First-principles data

1. Sr2Fe3O8 (space group P-1, No. 2): r2SCAN maximum magnetic moment on an individual atom 3.05 μ_B, μ_0M_s 0.00 T
2. Sc3ReB7 (space group Cmcm): r2SCAN (remark: the magnetic order is undecided) maximum magnetic moment on an individual atom 0.31 μ_B, μ_0M_s 0.05 T, abs(P(E_F)) 34 %, lowest energy among non-FM spin configurations, referenced to FM 3 meV per magnetic atom
3. MnSn2 (space group I4/mcm): r2SCAN maximum magnetic moment on an individual atom 3.60 μ_B, μ_0M_s 0.00 T, abs(P(E_F)) 0.00 %, lowest energy among non-FM spin configurations, referenced to FM -74 meV per magnetic atom [experimental value: ordered moment 2.33 μB (tetragonal, for Mn, 4.2 K)]
4. Ta7S12 (space group C2/m, No. 12): r2SCAN+rVV10 (remark: the magnetic order is undecided) maximum magnetic moment on an individual atom 0.44 μ_B, μ_0M_s 0.00 T, abs(P(E_F)) 0.00 %, lowest energy among non-FM spin configurations, referenced to FM 0.0 meV per magnetic atom
5. AuCrSe2 (space group R3m, No. 160): r2SCAN maximum magnetic moment on an individual atom 2.94 μ_B, μ_0M_s 0.00 T, lowest energy among non-FM spin configurations, referenced to FM -4 meV per magnetic atom
6. FeCo3Ge (space group R3m): r2SCAN maximum magnetic moment on an individual atom 2.92 μ_B, μ_0M_s 1.56 T, abs(P(E_F)) 40 %, lowest energy among non-FM spin configurations, referenced to FM 115 meV per magnetic atom
7. cubic quadruple perovskite CdMn7O12: r2SCAN maximum magnetic moment on an individual atom 3.36 μ_B, abs(P(E_F)) 100 %
8. V3Fe (space group Pm-3n, No. 223): r2SCAN maximum magnetic moment on an individual atom 1.62 μ_B, μ_0M_s 0.00 T, abs(P(E_F)) 0.00 %, lowest energy among non-FM spin configurations, referenced to FM -24 meV per magnetic atom
9. Ca2MoO4 (space group Pbam, No. 55): HSE06 (remark: the magnetic order is undecided) maximum magnetic moment on an individual atom 1.08 μ_B, μ_0M_s 0.26 T, lowest energy among non-FM spin configurations, referenced to FM 1 meV per magnetic atom
10. Ba2LaCu2NbO8 (space group I4/mcm, No. 140): r2SCAN+U maximum magnetic moment on an individual atom 0.59 μ_B, μ_0M_s 0.00 T, lowest energy among non-FM spin configurations, referenced to FM -163 meV per magnetic atom
11. Mg2MnSbO6 (space group P1, No. 1): r2SCAN+U maximum magnetic moment on an individual atom 3.35 μ_B, μ_0M_s 0.00 T, lowest energy among non-FM spin configurations, referenced to FM -2 meV per magnetic atom
12. Lu3Mg2CrS8 (space group R-3m, No. 166): r2SCAN maximum magnetic moment on an individual atom 2.84 μ_B, μ_0M_s 0.00 T, lowest energy among non-FM spin configurations, referenced to FM -5 meV per magnetic atom
13. Y3Pd (space group Pnma, No. 62): r2SCAN maximum magnetic moment on an individual atom 0.07 μ_B, μ_0M_s 0.07 T, abs(P(E_F)) 10 %
14. Mn2VO5 (space group Pnma, No. 62): r2SCAN (remark: the magnetic order is undecided) maximum magnetic moment on an individual atom 4.02 μ_B, μ_0M_s 0.12 T, lowest energy among non-FM spin configurations, referenced to FM -23 meV per magnetic atom
15. Sc3SiN (space group Cmcm): r2SCAN (remark: the magnetic order is undecided) maximum magnetic moment on an individual atom 0.06 μ_B, μ_0M_s 0.06 T, abs(P(E_F)) 3 %, lowest energy among non-FM spin configurations, referenced to FM 1 meV per magnetic atom
16. FeCrTeO6 (space group P4_2nm, No. 102): r2SCAN+U maximum magnetic moment on an individual atom 4.01 μ_B, μ_0M_s 0.24 T, lowest energy among non-FM spin configurations, referenced to FM -44 meV per magnetic atom